Simulation summary

Crystal & Symmetry & System & Theory & Result \\
\hline
orthorhombic GeSiO$_{4}$ & No. 31 & - & PBE & atomic volume 8.9 Å^3/atom \\
trigonal TaNbAsP & No. 156 & (11$\bar{2}$0) surface, 10.1 Å film & PBE & mean nearest-neighbour distance 2.521 Å; slab thickness d between the centres of the outermost atoms 8.773 Å; closest atom–atom distance 2.435 Å \\
monoclinic BaMgMnO$_{3}$ & No. 5 & Li atom occupying a Mg lattice site, 1 in 6 & PBE & energy of substitution 0.67 eV \\
CdMg3Se2Te2 & Cmm2 & - & PET-OMAD-S+D3(BJ) (machine-learned potential) & E$_{f}$ -0.80 eV per atom \\